compound  symmetry  lab value  functional  volumetric mass density [g/cm^3]  energy above the lowest-energy combination of other phases [meV per atom]  cohesive energy per atom [eV atom⁻¹]
ordered MgTe0.25Se0.75  R3m  -  r²SCAN+rVV10  3.45  37  3.56
orthorhombic calcium metagermanate perovskite  -  density = 5.17 g/cm³ (perovskite)  r2SCAN  5.14  60  5.34
strontium cyanate  Cc  -  r2SCAN  3.33  -5  5.98
Ca(BrO3)2·H2O  P21/c  Ca(BrO3)2(H2O) (phase not stated): density = 3.329 g/cm³ (298 K)  r2SCAN  3.36  82  3.23